Computed values

Calculations on an H atom (of a hydroxyl; nearest O at 1.018 and 1.54 Å; its O has Ga at 1.89 Å (which has 4 O), Zn at 2.03 Å (4 O), Zn at 2.13 Å (5 O)) at interstitial H (charge +1; as a hydroxyl; nearest metals Ga at 2.2 Å, Zn at 2.4 Å, Zn at 2.4 Å, Zn at 2.5 Å and In at 2.7 Å) in amorphous InGaZnO$_{4}$ quenched at 3 K/ps with HSE06 on r²SCAN geometries (remark: such values missed their lab check, which had only other elements; a learned potential made the glass) yield a NQCC C_Q for ²H of 0.150 MHz and an EFG tensor asymmetry of 0.12. With r²SCAN+rVV10, we obtain for a parallel bilayer of WSi2N4 in AbBcBbA AbBcBbA stacking (at -4% biaxial strain, sites lettered from the bottom, anions in capitals) (remark: not checked against measurements) a stacking energy relative to AbBcBbA BcCaCcB of 51.30 meV per unit cell and a perpendicular distance between facing atomic planes of neighbouring layers of 3.407 Å. Calculations on the band of the antisymmetric C-H stretch of CH3 bonded to Ir (2 modes per cell) at the reacting site after the step Pt(MeCp)Me3 → Pt(MeCp)Me2* + Me* on bare Ir(111) surface (cell area 1.0 nm²) with PBEsol (remark: not checked against measurements; other bonds also changed, which the equation doesn't show; the product may have lower forms) yield an integrated IR absorption intensity per cell, polarised along the surface normal of 0.1 km/mol. Calculations on the gas-phase dissociative ionization e⁻ + IrCp(vtms) → Ir(vtms) + Cp⁺ + 2 e⁻ (vtms: vinyltrimethylsilane) with ωB97M-V//ωB97X-D3(BJ) (remark: not checked against measurements) yield a thermochemical threshold E$_{th}$(0 K) of 12.57 eV. Calculations on the reaction P-O + H2S → P-SH + H-O of one molecule with one P-O bond in amorphous phosphosilicate with a 1:8 phosphorus-to-silicon atom ratio (represented by Si$_{32}$P$_{4}$O$_{74}$) (at a single typical bond 1.55 Å long, where the attacked phosphorus has 4 P–O bonds and the leaving oxygen has 1 O–P and 1 O–Si bonds 152° apart) with rev-vdW-DF2 on r²SCAN+rVV10 geometries (remark: the same calculation in r2SCAN+rVV10 missed its lab check on reaction energies; the glass is a bond-switching model) yield a Δ$_{r}$E relative to the infinitely separated molecule and glass, negative if exoergic of 0.70 eV. Calculations on the band of the Si-N stretch of NH2 bonded to Si (3 modes per cell) at the reacting site before the step N-H* + Hf(NEtMe)4 → N-Hf(NEtMe)3* + HNEtMe on (101) surface of α-cristobalite SiO$_{2}$ with 4.9 NH$_{2}$ groups per nm² (cell area 1.6 nm²) with r²SCAN+rVV10 (remark: such values missed their lab check in r2SCAN+rVV10; one of several forms of this termination) yield a mean harmonic wavenumber weighted by IR intensity of 891 cm^-1 and a harmonic wavenumber ν̃ of the deuterated analogue (D instead of H) of 848 cm^-1. With r²SCAN+rVV10//rev-vdW-DF2, we obtain for the reaction Ni(CH2CHCH2)(Cp)* → Ni(CH2CHCH)(Cp)* + H* on Ni-terminated δ-Ni2Si(100) (axes b < a < c) precovered with 13.4 Si per nm² (1.05 nm² cell) (remark: the same calculation in rev-vdW-DF2 missed its lab check on clean surfaces' barriers; the surface itself rearranges; it binds differently on the clean surface) a ΔΔE_TS (covered − clean, each vs. gas phase) of 2.04 eV. With r²SCAN with semicore states, we obtain for a Ga atom (bonded to 4 O at 1.80 to 1.87 Å) in amorphous In-Ga oxide (In:Ga = 1:5) (defect-free, quenched sample 5) (remark: such values missed their lab check; a learned potential made the glass) a ⁷¹Ga QCC (C_Q) of -13.6 MHz. Calculations on water attack on the Si-H bond of the SiH$_{2}$(GeH$_{3}$)-H cluster (model for SiGe), aided by NH$_{3}$, in aqueous solution (1 M etchant, 3 more waters treated explicitly, associative channel) with r²SCAN-D4/SMD//B3LYP-D4 (remark: this method missed its lab check) yield a Gibbs free energy of association of the separated reactants into the reactant complex at 25 °C of 30.4 kJ/mol, a ΔG‡(TS1) vs. separated reactants (Si–O formation + H transfer, 25 °C) of 68.5 kJ/mol, a ΔG(INT) vs. separated reactants (adduct, 25 °C) of 53.8 kJ/mol, a ΔG(TS2, Si–H cleavage + H transfer) vs. separated reactants at 25 °C of 78.2 kJ/mol and a Gibbs free energy of the product complex relative to the separated reactants at 25 °C of -42.2 kJ/mol. Calculations on the gas-phase protolysis Rh(EtCp)(cod) + CH3OH → Rh(CH3O)(cod) + EtCpH (EtCpH: 1-ethylcyclopentadiene, cod: 1,5-cyclooctadiene) with ωB97X-D3(BJ) yield an interatomic distance R(Rh-O) of the newly created bond in the first product of 1.97 Å, a Mayer bond index for the Rh-O bond formed in the first product of 0.61, a Hirshfeld atomic charge of rhodium in product 1 of 0.34 e, a length of the newly formed H–C bond in the second product of 1.11 Å and a second-product Mayer bond order for the newly created H–C bond of 0.92. With r2SCAN, we obtain for Ru (Fm-3m) (in compression along [110], other stresses relaxed) (remark: past the first instability in r2SCAN) a length of the most stretched Ru–Ru bond at 8% compressive strain of 2.683 Å, a length of the most stretched Ru–Ru bond at 10% compressive strain of 2.691 Å, a length of the most stretched Ru–Ru bond at 12% compressive strain of 2.702 Å, a length of the most stretched Ru–Ru bond at 14% compressive strain of 2.719 Å, a length of the most stretched Ru–Ru bond at 14.7% compressive strain of 2.736 Å and a length of the most stretched Ru–Ru bond at 15.4% compressive strain of 2.752 Å. Calculations on Ti substituting for Co at the coincidence interface of Si-terminated CoSi$_{2}$(111) with N-terminated WC-type TaN(0001) (solute replacing the most open Co atom, one per 0.86 nm², 7:12 surface-cell coincidence, 10.9° rotation, strain on TaN -2.2% and -2.2%) with r2SCAN (remark: not checked against measurements; an idealized interface, with no sites tried inside the TaN; a lower structure may exist; the clean interface may be only metastable; the solute relaxes over 1 Å off that site) yield a segregation energy from its most stable form, off the lattice sites beside an empty Co site, in bulk CoSi2 (negative if bound) of -1.41 eV.